Q: What does DFT-r2SCAN give for Cd4In5Ga3S16 (R-3m)?
A: The formation enthalpy is -0.77 eV per atom.

Q: What does DFT-r2SCAN give for half-Heusler YAuSn (F4̄3m)?
A: The formation enthalpy is -0.96 eV per atom.

Q: What does r2SCAN+rVV10 give for Ca₂TeS (R3̄m)?
A: The formation enthalpy is -2.15 eV per atom.

Q: What does DFT-r2SCAN give for Nb₅Si₃ (niobium silicide) (I4/mcm)?
A: The formation enthalpy is -0.74 eV per atom.
In experiments on it, the formation enthalpy is -486 kJ/mol (298 K).

Q: What does DFT-r2SCAN give for HgTiO3 (R-3c)?
A: The formation enthalpy is -2.08 eV per atom.

Task: estimate the DFT-r2SCAN result for Cs₂Sc₆S₉ (cesium scandium sulfide) (P3̄1m).
Answer: formation enthalpy -2.10 eV per atom

Q: What does DFT-r2SCAN give for BiGaTeO₆ (P3̄1c)?
A: The formation enthalpy is -1.49 eV per atom.

Q: What does PBE0 give for Li5AlH2F6 (P4332)?
A: The formation enthalpy is -2.52 eV per atom.

Task: estimate the DFT-r2SCAN result for Ni₉BC₄N (P3m1).
Answer: formation enthalpy -0.09 eV per atom

Q: What does r2SCAN+rVV10 give for Cs₂BaTa₂O₇ (cesium barium tantalum oxide) (I4/mmm)?
A: The formation enthalpy is -3.02 eV per atom.

Q: What does r2SCANh give for Be₂BPN₄ (I4̄)?
A: The formation enthalpy is -1.21 eV per atom.

Q: What does DFT-HSE06 give for Pb₃TiO₆ (lead titanium oxide) (R3)?
A: The formation enthalpy is -1.58 eV per atom.